Within DFT (PBEsol), the neutral Mn vacancy in YMnSi (Pnma) (simulation box of 24 atoms) is found to have an electronic DOS in a window of about ±0.4 eV centered on the Fermi energy of 0.824 states/eV per atom, a degree of spin polarisation around EF of -6.07 %, a net spin magnetic moment per cell of 2.999 μ_B and a largest atomic spin magnetic moment of 2.828 μ_B.

Within DFT (PBEsol), Ge substituting for P in LiMnPO5 (P-1) (1 in 4) (remark: doubtful) is found to have a computed widest band gap in the vicinity of the Fermi level of 0.645 eV.

A substitutional Lu impurity at the Ca site in pyrochlore Ca2Ru2O7 (on 1 of 8 sublattice sites) was studied in hybrid DFT (HSE06) (remark: doubtful: the cells may differ in a second way, such as a distortion that only some of them made, so their differences needn't come from the stated change), where its electronic DOS in a window of about ±0.4 eV centered on the Fermi energy equals 0.301 states/eV per atom.

Mn3CuFe2Ge6 (C2/m) was studied in DFT (PBEsol), where its electronic DOS in a window of about ±0.4 eV centered on the Fermi energy equals 0.545 states/eV per atom, its degree of spin polarisation around EF equals -17.64 %, its largest atomic spin magnetic moment equals 1.867 μ_B and its mixing energy relative to Mn2FeGe3 and Cu2FeGe3 in the Cmmm structure equals -0.421 meV atom⁻¹.